Crystal; Symmetry; System; Method; Result
InGaO₃ (112̄0) surface; R3c; film thickness 10.5 Å; GGA-PBE; electron affinity 5.63 eV
PbSi₄C₄Sn; R3m; sheet, 2 layers thick; rev-vdW-DF2; density of states within about 0.2 eV of the Fermi level 0.165 states/eV per atom